First-principles data

[DFT-r2SCAN] a-InGaZnO (In:Ga:Zn = 1:3:2), O atom (bonded to 1 In, 1 Ga and 2 Zn; 3.84 Å from the defect) at interstitial H (charge -1; as H on metal; nearest metals Zn at 1.8 Å, In at 2.0 Å, Zn at 2.6 Å, Ga at 2.8 Å and Ga at 2.9 Å) (remark: not checked against measurements; a learned potential made the glass; usually not the lowest form at this charge; without the cell's charged background, about 0.2 eV higher per unit of positive charge; with the core hole its sign may differ): initial-state O 1s core-level shift (CLS) from the mean O binding energy in the defect-free film = 0.48 eV, defect-induced initial-state shift in the O 1s binding energy of the same atom = -0.12 eV
[r2SCAN on HSE06 geometries] θ-Al2O3 (C2/m), Ga on Al's site next to Hf on Al's site, charge 0, spin 1/2, on the Al site with 4 O at a mean 1.77 Å and the Al site with 6 O at a mean 1.93 Å, about C1 symmetry, nucleus: O with 2 Al at 1.77 to 1.83 Å and 1 Hf at 2.03 Å, 2.03 Å from the atom with the most spin (remark: this charge is never the stable one; in a test radical the isotropic part was over 25% off the all-electron value): isotropic hyperfine parameter a for ¹⁷O = -32.3 MHz, ¹⁷O anisotropic hfi parameter (A∥ − a)/2 = -7.20 MHz